compound & space group & system & theory & remark & result \\
\hline
CH₃N(CH₃)CH₂C(CH₃)O adsorbed at Al/Ni-terminated NiAl(110) with 2.4 nm⁻² of pre-adsorbed dmap & - & 1.64 nm² cell, dmap: 1-dimethylamino-2-propoxide & rev-vdW-DF2 & the layer has a lower arrangement that the search missed & net Bader charge on the adsorbate -0.02 e; work function change on adsorption -0.32 eV; highest harmonic wavenumber of the adsorbate 3048 cm-1 \\
amorphous In-Zn oxide (In:Zn = 5:1) & - & Zn atom (bonded to 4 O; 3.71 Å from the defect) at an O vacancy with one H 3.4 Å away (charge -1; as H on metal; the missing O was bonded to 3 In and 1 Zn; the metals nearest to the vacant site are In at 1.7 Å, In at 2.0 Å, In at 2.4 Å, In at 2.5 Å and Zn at 3.7 Å) & r2SCAN & such values missed their lab check; a learned potential made the glass; the structure isn't a minimum in HSE06; it may ionize in a larger cell; metals trap two of the electrons, and in HSE06 such forms are almost never as stable as charge +1 & quadrupole coupling C_Q of ⁶⁷Zn 17.2 MHz; field-gradient asymmetry η 0.52 \\
TiSi₂O₆ glass & - & reaction Si-O + H2O → Si-OH + H-O of one molecule with one Si-O bond, one reaction site chosen for a low transition state: 1.66 Å bond, attacked Si 4-fold coordinated by O, leaving O linked to 1 Si and 1 Ti at 142° from the bond & rev-vdW-DF2 on r2SCAN+rVV10 geometries & barely checked against measurements; a learned potential made the glass; other bonds change too; probably about 0.2 eV too low, to judge by coupled cluster on molecules; the search is unsure in glasses with a metal & activation barrier (from the molecule's lowest state beside the bond) 0.37 eV \\
rock salt AlN with C on 4.17% of the anion sites and O on 4.17% of the anion sites & - & Al₄₈C₂N₄₄O₂ supercell, zero stress & HSE06 on r2SCAN+rVV10 geometries & the same calculation in r2SCAN+rVV10 missed its lab check & energy relative to the wurtzite phase 282.4 meV per formula unit \\
a single Zn adatom at an A step (with a square microfacet) of Zn(0001) & - & - & PBEsol & the same calculation in r2SCAN+rVV10 missed its lab check on barriers & hopping barrier on the upper terrace 0.014 eV; hopping barrier along the step's foot 0.205 eV; barrier for descending the step by a hop, from its upper edge 0.068 eV; Ehrlich-Schwoebel barrier by a hop (descent saddle less terrace saddle) 0.039 eV; barrier for descending the step by exchange, from its upper edge 0.085 eV; Ehrlich-Schwoebel barrier by exchange (descent saddle less terrace saddle) 0.056 eV \\
NiCl2 adsorbed on Si-terminated NiSi2(111) precovered with 15.6 Ni per nm² & - & 1.15 nm² cell & rev-vdW-DF2 & this method missed its lab check on clean surfaces & adsorption energy (negative if bound) -3.62 eV \\
bare Mo(110) & - & S atom (bonded to 2 O, and to Mo of the surface) of intact adsorbed SO2, coverage 0.89 per nm² & RPBE ΔSCF on r2SCAN+rVV10 geometries & at best metastable, as a reacted form is lower & core-level S 2p3/2 binding energy (from the Fermi level, calibrated to one measured line) 164.18 eV \\
amorphous WO3 & - & one Ar atom, at one cell's lowest site, centred 3.15 Å from the nearest atom of the undisturbed glass, closest contact Ar to O 3.19 Å, at rest & r2SCAN+rVV10 & a learned potential made the glass; its cells are open ones, with large voids & Bader charge of Ar 0.00 e; largest displacement of an atom of the glass 0.04 Å; strain energy of the glass 0.00 eV \\
corundum (aluminium oxide) & - & interstitial Ni, charge +1, spin 1/2, about Ci symmetry, nucleus: Al with 6 O at 1.84 to 2.01 Å and 1 Ni at 2.18 Å, 2.18 Å from the atom with the most spin, mean of 2 alike & r2SCAN on HSE06 geometries & the isotropic part lacks core polarization & isotropic ²⁷Al hyperfine coupling a -17.7 MHz; axial ²⁷Al hyperfine coupling b (A∥ = a + 2b) 0.81 MHz \\
gas-phase RhCl(PF₃) + HBr → RhHBrCl(PF₃) oxidative addition transition state & - & along the triplet reaction coordinate & ωB97X-D3(BJ) & - & Br-H distance (breaking bond) 1.73 Å; Br-H Mayer bond order (breaking bond) 0.43; Rh-Br distance (forming bond) 2.51 Å; Rh-Br Mayer bond order (forming bond) 0.67; Rh-H distance (forming bond) 1.67 Å; Rh-H Mayer bond order (forming bond) 0.47 \\
reaction Co(tmeda)* → Co(CH3N(CH2)CH2CH2N(CH3)CH3)* + H* on Al/Co-terminated CoAl(110) precovered with 5.5 AlCl per nm² & - & 0.91 nm² cell, tmeda: tetramethylethylenediamine & RPBE//rev-vdW-DF2 & this method puts whole depositions too far uphill; an adsorbed state may be short-lived & reaction energy (each species adsorbed separately) 1.05 eV \\
trigonal divanadium nitride & P3̄1m & vacancy-mediated migration of Sb, substitutional on the V site, paired with a V vacancy, chemical potentials limited by the elemental phases or spontaneous vacancy formation, competing compounds neglected & r2SCAN & this method missed its lab check; diffusion in real samples may be far faster & activation energy of diffusion with equilibrium vacancies (V-rich) 4.74 eV; activation energy of diffusion with equilibrium vacancies (N-rich) 3.10 eV \\
uncovered (110) surface of TiO₂ in the rutile structure & - & reaction Ti* + 2 In(CH3)3(g) → [2 In in Ti's place, with 2 CH3 adsorbed]* + Ti(CH3)4(g) at a top Ti atom (originally bonded to 5 O), cell area 1.15 nm² & RPBE//r2SCAN+rVV10 & not checked against measurements; a state may be metastable; sensitive to the slab's thickness; the new atom lies far from the old one's site & reaction energy of the conversion 2.78 eV \\
reaction Ru(dmpd)2* → Ru(dmpd)* + dmpd* on Ru(10-15) precovered with 5.9 O per nm² & - & 1.69 nm² cell, dmpd: 2,4-dimethylpentadienyl & harmonic transition-state theory on r2SCAN+rVV10//rev-vdW-DF2 & the same calculation in rev-vdW-DF2 missed its lab check on clean surfaces' barriers; the layer rearranges into a higher form than its reference, and a lower one may exist; the search may have missed a lower arrangement of the layer; only an estimate, as no saddle converged; may be too fast, as any rise to the separated fragments isn't counted; DFT didn't follow the whole path & log10 of the forward rate constant in s⁻¹ (200 °C) 6.7; log10 of the forward rate constant in s⁻¹ (300 °C) 8.1; log10 of the forward rate constant in s⁻¹ (400 °C) 9.0; log10 of the reaction probability per collision from the gas (300 °C, if the layer doesn't block it) 0.0 \\
otherwise clean InN(101̄0) surface & - & reaction Ga(C2H5)3(g) + NH2* → NH(Ga(C2H5)2)* + C2H6(g) (exchange with a surface group; the two bonds swap partners) at a surface In atom, H* on an N next to the site, 1.61 nm² cell & HSE06-D3(BJ)//r2SCAN+rVV10 & not checked against measurements; other bonds change too; the surface rearranged as it relaxed & reaction energy (from the separated reactants to the separated products) -0.06 eV; reaction energy (from the separated reactants to the adsorbed products, before desorption) -0.55 eV; desorption energy of the gaseous product 0.49 eV \\
ferroelectric o-phase (Pca21) Hf₀.₅Zr₀.₅O₂ (001) layer between two grounded Hf-terminated HfN (111) contacts & - & 8 cation planes thick, ordered alloy, rock-salt HfN strained to fit the film, abrupt single-domain model, polarization counted from cubic fluorite, polarized from bottom to top, with one O moved from the film's outermost layer into the electrode at the top interface, one per 79 Å², neutral cell & PBEsol with a finer k-mesh on r2SCAN+rVV10 geometries & the same calculation in r2SCAN+rVV10 missed its lab check; the electrode is strained by up to 5.3%; the film became distorted at an interface & energy to move that O into the electrode 6.44 eV \\
orthorhombic disilicon dinitride oxide & Cmc2₁ & substitutional Al on the Si site complexed with substitutional P on the Si site, charge -1, spin 1/2, about C1 symmetry, nucleus: Al with 1 O at 1.78 Å and 3 N at 1.82 to 1.84 Å, part of the defect, 2.9 Å from the atom with the most spin & DD-PBE0 on HSE06 geometries & this charge is never the stable one; the isotropic part lacks core polarization & isotropic ²⁷Al hyperfine coupling a -10.4 MHz; axial ²⁷Al hyperfine coupling b (A∥ = a + 2b) 0.31 MHz \\
wet-chemical oxidation of the Ge-H bond in GeH₃-H with an aqueous H₂SO₅ solution & - & concerted oxidation pathway, 3 extra explicit waters, 1 mol L⁻¹ pre-associated etchant & r2SCAN-D4/SMD//B3LYP-D4 & this method missed its lab check; the change with temperature is unreliable; B3LYP-D4 and ωB97M-V disagree, so the saddle may be misplaced; ωB97M-V's barriers for Ge and SiGe are far above those from measured etch rates & log10 of the Eyring rate per bond in s⁻¹ (80 °C, 1 mol/L of preassociated etchant) 2.1; log10 of the Eyring rate per bond in s⁻¹ (130 °C, 1 mol/L of preassociated etchant) 2.6 \\
hexagonal wurtzite CdS (P6₃mc) containing 2.8×10²⁰ Ga per cm³ on Cd sites, 1.39% of them & - & neutral dopant in a periodic supercell, lattice parameters fixed at undoped r2SCAN+rVV10 values, 3m site symmetry & r2SCAN & not checked against measurements & mean nearest-neighbor distance of Ga 2.319 Å; shortest nearest-neighbor distance of Ga 2.318 Å; longest nearest-neighbor distance of Ga 2.321 Å; displacement of Ga from the lattice site 0.00 Å; mean nearest-neighbor distance of the replaced atom in the undoped host 2.534 Å \\
bare (010) β-Ga₂O₃ & - & surface Ga atom (bonded to 3 O, and to S of the adsorbate; 0.1 Å below the adsorbate-free surface's top heavy atom) beside intact adsorbed EtSH, adsorption density 0.73 nm⁻² & r2SCAN ΔSCF on r2SCAN+rVV10 geometries & its lab check passed, but had no case like this; the surface is metastable, as it has a lower form; its calibration, in a metal, may not carry over; at best metastable, as a reacted form is lower & core-level Ga 2p3/2 binding energy (from the vacuum level of the adsorbate-free surface, calibrated to one measured line) 1122.94 eV \\
alpha-cristobalite SiO₂ (101) surface carrying 4.9 × 10¹⁴ single silanols/cm² & - & band of the bend of OH bonded to Hf and Si (one mode per cell) at the reacting site after the step O-HfI3* + H2S → O-HfI2(SH)* + HI (earlier: HfI4 binds at O-H and loses I as HI), simulation cell of 1.6 nm² & r2SCAN+rVV10 & such values missed their lab check in r2SCAN+rVV10; the product may have lower forms & harmonic wavenumber 1088 cm-1 \\
interstitial O near the interface of amorphous ZrO2 on amorphous Al2O3 & - & 5.3 Å into the amorphous ZrO2 from interface 1, bonded to 3 Zr at charge +2, bonded to 3 Zr at charge -2 & TASK & one site in one model; the defect moves or rebonds away from this site; not converged with the cell's size; its depth differs with its charge; the same calculation in HSE06 missed its lab check & effective correlation energy U (charge +1) -0.22 eV \\
bare (111)-oriented platinum surface & - & Co atom (in C6H5CoO; bonded to 6 C, and to 2 Pt of the surface) of the adsorbed product of the step CoCp(CO)2 → Co(C5H5)(CO)* + CO*, adsorption density 0.94 nm⁻² & PBEsol ΔSCF on r2SCAN+rVV10 geometries & its lab check passed, but had no case like this; not fully relaxed in its magnetic state; its calibration, in a metal, may not carry over; the product may have lower forms; less sure for a transition metal in a compound & core-level Co 2p3/2 binding energy (from the Fermi level, calibrated to one measured line) 778.65 eV \\
2H-MoTe₂ (space group P63/mmc) with Os replacing 4.17% of the Mo atoms (5.4×10²⁰ cm⁻³) & - & no SOC, bulk layered, periodic neutral dopants at the undoped r2SCAN+rVV10 lattice constants, mm2 site & r2SCAN on r2SCAN+rVV10 geometries & not checked against measurements & energy of the conduction valley at K relative to the band edge (undoped host) 0.139 eV; change on doping in the energy of the conduction valley at K relative to the band edge -0.024 eV; depth of the valence valley at K below the valence band edge (undoped host) 0.071 eV; change on doping in the depth of the valence valley at K below the valence band edge -0.006 eV \\
amorphous gallium-zinc oxide (5:1 Ga:Zn) & - & O atom (bonded to 2 Ga at 1.77 to 1.80 Å), quenched structure 7, no defects & HSE06 on r2SCAN geometries & such values missed their lab check; a learned potential made the glass & quadrupole coupling C_Q of ¹⁷O -5.03 MHz \\
surface reaction SiH₄(ads) + F(ads) → SiH₃(ads) + HF(ads) on Ir(211) bearing 12.8 preadsorbed F per nm² & - & A = 1.09 nm² & r2SCAN+rVV10//rev-vdW-DF2 & the same calculation in rev-vdW-DF2 missed its lab check on clean surfaces' barriers; the layer rearranges into a higher form than its reference, and a lower one may exist; a pose with a barely broken bond is lower; an adsorbed state may be short-lived; it may split as it lands & activation barrier from the separately adsorbed reactants 0.06 eV \\
the gas-phase ligand exchange SnH2Cl2 + AlH3 → SnH3Cl + AlH2Cl & - & - & transition-state theory with Eckart tunneling on CCSD(T)//ωB97X-D3(BJ) & not checked against measurements; part of the path wasn't followed, so the barrier may be higher; overstated, as the saddle lies below the reactants; its basis overbinds saddles with such heavy atoms, so the barrier is probably too low & log10 of the rate constant in cm³ molecule⁻¹ s⁻¹ (100 °C, high-pressure limit) -9.4; log10 of the rate constant in cm³ molecule⁻¹ s⁻¹ (200 °C, high-pressure limit) -9.4; log10 of the rate constant in cm³ molecule⁻¹ s⁻¹ (300 °C, high-pressure limit) -9.5; log10 of the rate constant in cm³ molecule⁻¹ s⁻¹ (400 °C, high-pressure limit) -9.9 \\
α-Ga2O3 (R-3c) with Nb on 3.12% of the Ga sites (1.3×10²¹ cm⁻³) & - & periodic array of neutral dopants, at the undoped r2SCAN lattice, no spin-orbit coupling & r2SCAN & not checked against measurements & calculated band gap of the undoped host 3.513 eV \\
*CH₂CHCC → *CHCHCC + *H on Ni₂Al₃(101̄1) (Al-terminated) & - & - & rev-vdW-DF2 & - & C-H distance in the transition state (breaking bond) 1.84 Å; magnitude of the transition state's imaginary frequency (rigid slab) 787 cm-1; net Bader charge on the adsorbate in the transition state -3.73 e; zero-point correction to the forward barrier -0.19 eV \\
P21/c ZrO₂ with 3.12% of the cations replaced by Zn, charge-balanced by O vacancies at 1.56% site concentration & - & on a (001) polar-phase template at 0% epitaxial strain, in its own energetically favored orientation, one Zr₃₁ZnO₆₃ quasirandom configuration & r2SCAN+rVV10 & not checked against measurements & energy relative to the polar Pca21 film -29.8 meV per formula unit \\
zinc-blende GaAs & F-43m & Ga on As's site next to Te on As's site, charge 0, spin 1/2, about Cs symmetry, nucleus: Te with 4 Ga at 2.67 to 2.77 Å, part of the defect, 3.94 Å from the atom with the most spin & HSE06 & - & net spin on the atom (in its Voronoi cell) 0.044 electrons; net s spin on the atom (in its PAW sphere) 0.003 electrons; net p spin on the atom (in its PAW sphere) 0.033 electrons; net d spin on the atom (in its PAW sphere) 0.001 electrons \\
O vacancy close to the GaN(11̄00)/SiO₂ interface & - & interface 1, depth 5.4 Å into a-SiO₂, 2 silicon neighbors & HSE06 & one site in one model; a metastable level; this method missed its lab check & transition level above valence band of GaN (+2/+1) 1.65 eV; transition level below conduction band of GaN (+2/+1) 1.56 eV; transition level above valence band of amorphous SiO2 (+2/+1) 2.72 eV; transition level below conduction band of amorphous SiO2 (+2/+1) 4.76 eV; transition level above valence band of GaN (+1/0) 0.14 eV; transition level below conduction band of GaN (+1/0) 3.07 eV \\